Computed values

ordered AlP0.5As0.25Sb0.25 (space group #25), -1% biaxial strain parallel to (010) by GFN1-xTB (tight binding) (remark: without LO-TO splitting) => top optical phonon 415 cm-1